Computed values

Ni4 U1 Zn1 (space group F-43m), Ga_Zn, 1 of 4 replaced by r2SCAN+SOC -> N(E) within ~0.4 eV of E_F 1.223 states/eV per atom
B4 ZnO, Rh_Zn, 1 of 18 replaced by PBEsol+DMFT -> largest lasting magnetic moment of any d shell in the paramagnetic regime 2.653 μB, largest equal-time local magnetic moment of any d shell 2.709 μB
S1 Se1 Sn1 Zn1 (space group P3m1), 2D slab, layer number N = 1 by r2SCAN+rVV10 -> average nearest-neighbor distance 2.477 Å, thickness between the outermost atoms 4.855 Å, a-axis lattice constant 3.860 Å
Rb2PdI6 (space group I4/m) by BLYP -> computed lowest direct band-gap energy E_dir 0.295 eV
Sr2Pt5Ag5 (space group Pmmm), Li substituting for Ag (12-fold site), 1 in 10 by r²SCAN -> N(E) within ~0.4 eV of E_F 0.333 states/eV per atom
Al1 As3 Ga2 (space group Cc), Al_i^{0}, 48-atom supercell, referenced to the pure elements by r²SCAN -> formation energy E_f 3.38 eV
Cu1 Pd2 Sn1 (space group P4/mmm), In_Sn, 1 of 8 replaced by SOGGA (remark: doubtful: it includes the strain energy of another functional's geometry) -> substitutional energy -0.02 eV
Au1 Na3 O2 (100) (space group P42/mnm), 4.8 Å thick film by MACE-MPA-0 (machine-learned potential) -> surface energy 0.50 J/m²
Mg3Pd4Al2 (space group P-3m1), Cd substituting for Pd (8-fold site), 1 in 16 by r²SCAN (remark: doubtful) -> substitutional energy 1.82 eV
FePtCu (space group Imm2) by LDA (remark: doubtful: it includes the strain energy of another functional's geometry) -> ΔH_f -0.06 eV per atom
La1 S2 Y1 (11-20) (space group R-3m), 3.9 Å thick film by HSE06 (remark: doubtful: it includes the strain energy of another functional's geometry) -> surface energy 1.06 J/m²
Au6CuAl2 (space group Fmmm), (010) surface, 11.2 Å film by HSE06 -> computed band gap 0.00 eV
Br5 Cl1 Cs2 Ge1 (space group I4mm), Si_Ge, 1 of 4 replaced by r²SCAN -> a-axis lattice constant 7.582 Å, lattice parameter c 10.79 Å, ⟨d⟩ from the doped site to its 6 NNs 2.393 Å, atomic volume change ΔΩ/Ω_0 -0.408 %
Ba1 Fe2 Se4 (100) (space group I4/m), 11.5 Å thick film by PBEsol (remark: doubtful) -> surface energy 0.26 J/m²
O6 Ta2 Zn1 (100) (space group Imm2), 5.6 Å thick film by HSE06 -> average nearest-neighbor distance 1.844 Å, geometric slab thickness excluding atomic radii 4.824 Å, separation of the closest pair of atoms 1.807 Å
NbV4In (space group F-43m), neutral In vacancy, 24-atom cell by r²SCAN -> average displacement of first-nearest-neighbor atoms away from the defect site -0.009 Å, displacement d_max of the most displaced host atom 0.022 Å
Li3 Lu3 S5 Se1 (space group Cm) by r²SCAN -> harmonic average of the effective mass of holes over crystal directions 0.826 m_e, Voigt–Reuss–Hill shear modulus 33.83 GPa, Hill Young's modulus E_H 83.62 GPa, formation energy referenced to the R-3m phases of LiLuS2 and LiLuSe2 3.603 meV atom⁻¹, Poisson's ratio from the Hill-averaged bulk and shear moduli 0.236, longitudinal sound velocity v_l (polycrystalline) 4.229 km s⁻¹
Cu1 I6 Zr1 (space group C2) by rVV10 (remark: doubtful: the moment doesn't fit the electron count, so bands are partly filled on this k-mesh) -> N(E) within ~0.4 eV of E_F 0.671 states/eV per atom, spin polarisation near the Fermi level -8.44 %, maximum site-projected spin moment 0.231 μB
LiZrRhPb (space group F-43m) by r²SCAN -> a-axis lattice constant 6.524 Å
Co1 Ge2 Pd1 Si2 (space group R3m) by SG4 -> N(E) within ~0.4 eV of E_F 0.285 states/eV per atom
Ag1 C1 F3 O3 S1 (space group R-3), 2D slab, N = 2 layers by TASK -> computed lowest direct band-gap energy E_dir 4.751 eV
C5 Ta3 Ti2 (space group R-3m) by BEEF-vdW -> N(E) within ~0.4 eV of E_F 0.299 states/eV per atom
O4 Ti1 W1 (001) (space group P21), 10.1 Å thick film by WC -> ionisation energy 5.94 eV
As1 Ba2 Bi1 Cd1 (space group Cmc21) by r²SCAN (remark: doubtful: the gap is so narrow that the bands may be inverted) -> electron band mass 0.10 m_e
Ge2 Np1 Pd2 (100) (space group I4/mmm), 8.2 Å thick film by LDA -> surface energy 1.66 J/m²
Ba1 La5 Sb6 (space group C2/m), K_La (site 3 of 3), 1 of 15 replaced by SG4 (remark: doubtful: it includes the strain energy of another functional's geometry) -> substitutional energy 3.56 eV
Be1 P2 (001) (space group P21/c), 10.3 Å thick film by r2SCAN+D3(BJ)-ATM -> CBM depth below vacuum 4.97 eV
Mg1 S3 Zn2 (100) (space group Cmc21), 11.6 Å thick film by TASK -> CBM depth below vacuum 2.14 eV
Cu1 In1 S2 (11-20) (space group R3m), 5.8 Å thick film by HSE06 -> computed band gap 1.16 eV; vs expt.: bulk Cu1 In1 S2 (phase not stated): band gap 1.45 eV (photocathode material)
Au3 In2 Sb1 (space group C2/m), H_i^{0}, 36-atom supercell, referenced to the pure elements by r²SCAN -> formation energy E_f 0.85 eV
As1 S5 Sc4 Y2 (space group P1) by r²SCAN -> mass per unit volume 4.228 g cm⁻³, average nearest-neighbor distance 2.642 Å, a-axis lattice constant 6.581 Å, b 6.582 Å, lattice parameter c 6.582 Å, average distance from Sc to its 6 nearest neighbors 2.665 Å
zincblende MgSe, Re_Mg, 1 of 27 replaced by PBEsol -> a-axis lattice constant 5.930 Å, ⟨d⟩ from the doped site to its 4 NNs 2.435 Å, atomic volume change ΔΩ/Ω_0 -0.357 %